DFT results

According to DFT-r2SCAN, SnO2 (P42/mnm) with Br on 2.08% of the O sites (1.1×10²¹ cm⁻³) (periodic array of neutral dopants, at the undoped r2SCAN lattice, site symmetry m) (remark: not checked against measurements; another form is close in energy, and other methods may prefer it) has a mean nearest-neighbor distance of Br of 2.460 Å, a shortest nearest-neighbor distance of Br of 2.412 Å, a longest nearest-neighbor distance of Br of 2.484 Å, a displacement of Br from the lattice site of 0.46 Å, a mean nearest-neighbor distance of the replaced atom in the undoped host of 2.064 Å and a mean linear lattice strain if the cell were freed of 0.879 %.